Within MACE-MPA-0 (machine-learned potential), a (110)-oriented HfSiO4 surface (F-43m) (11.6-Å-thick slab) is found to have a specific surface energy of 1.43 J/m^2.